DFT results

Q: What does DFT (LDA) give for orthorhombic In2Ga3P3TeSe2 [#25]?
A: The density of electronic states g(E) within roughly 0.4 eV on either side of the Fermi level is 0.101 states/eV per atom and the excess enthalpy over a mechanical mixture of Pmm2 In2Ga3P3Se3 and Pmm2 In2Ga3P3Te3 is -7.387 meV atom⁻¹.